Computed values

Within r2SCAN, ZrPbO4(101) surface (I4_1/a, tetragonal) is found to have a surface energy of 1.1 J/m^2.
ordered Cd0.8Zn0.2S(210) surface (I-4, tetragonal) was studied in r²SCAN+rVV10, where its surface energy equals 0.6 J/m^2.
Within r2SCAN, Zr3Lu4O12(20-1) surface (P-1, triclinic) is found to have a surface energy of 1.2 J/m^2.
trimagnesium dinitride(100) surface (Pn-3m, cubic) was studied in r2SCAN, where its surface energy equals 0.0 J/m^2.